Computed values

| compound | symmetry | system | functional | remark | result |
|---|---|---|---|---|---|
| ReO3-type calcium hexafluorozirconate (1 1 0) | - | 12.0-Å-thick slab | r2SCAN+D3(BJ) | - | ionization potential 9.18 eV |
| ordered Hf0.6Zr0.4N | I4/mmm, No. 139 | - | DFT-r2SCAN | - | density of states within about 0.4 eV of the Fermi level 0.316 states/eV per atom |
| MgZr2In5 | Pbam, No. 55 | Cd-for-In substitution (CdIn) (site 2 of 3), substituted fraction x = 1/20 | PET-OMat-S (machine-learned potential) | - | substitution energy -0.11 eV |
| ordered Mg0.125Cd0.875O | P3m1, No. 156 | - | DFT-r2SCAN | - | theoretical widest gap near the Fermi level 0.510 eV; theoretical gap between filled and empty levels 0.510 eV |
| Ta2WSnS8 | P1 | P substituting for S (site 4 of 8), 1 in 16 | r2SCAN+rVV10 | - | density of states within about 0.4 eV of the Fermi level 0.285 states/eV per atom |
| Fe3CoNi3 (11-20) | R3m, No. 160 | 6.2-Å-thick slab | DFT-PBEsol | - | mean distance to the nearest neighbour 2.369 Å; distance between the film's outermost nuclei 5.067 Å; shortest distance between two atoms 2.283 Å |
| Ba2CN2Br2 (0 1 0) | C2/m, No. 12 | 6.9-Å-thick slab | HSEsol | - | theoretical smallest direct gap 3.900 eV |
| Nb4V2CN5 | P3m1 | P substituting for N (site 4 of 5), 1 in 20 | r2SCAN+SOC | - | density of states within about 0.4 eV of the Fermi level 0.358 states/eV per atom |
| Sr10Bi4O3 | I4/mmm, No. 139 | neutral Bi on the Sr site (BiSr) (site 2 of 4), calculated in a cell of 34 atoms | DFT-HSE06 | doubtful | density of states within about 0.4 eV of the Fermi level 0.232 states/eV per atom |
| cubic yttrium oxide | Ia-3, No. 206 | Ba-for-Y substitution (BaY) (site 1 of 2), substituted fraction x = 1/16 | vdW-DF-cx | - | net spin moment of the cell 0.998 μB; largest spin moment on one atom 0.074 μB |
| Hf2TiC2 | C2/m | (001) surface, 17.6 Å film | DFT-r2SCAN | - | work function 2.81 eV |
| Mg4NiAu2 (10-10) | R-3m, No. 166 | 5.2-Å-thick slab | r2SCAN+rVV10 | - | work function 3.80 eV |
| YCo2Si2 | I4/mmm, No. 139 | - | HISS | - | density of states within about 0.4 eV of the Fermi level 0.200 states/eV per atom |
| hR24-tungsten triboride | R-3m, No. 166 | - | SevenNet-0 (machine-learned potential) | - | energy of formation -0.32 eV per atom |
| CaY2HfP4 | P2/m, No. 10 | - | r2SCAN+SOC | - | density of states within about 0.4 eV of the Fermi level 0.126 states/eV per atom |
| CdZn2STeSe | Cm | - | mTASK | - | hole mass (harmonic mean over directions) 0.344 m_e |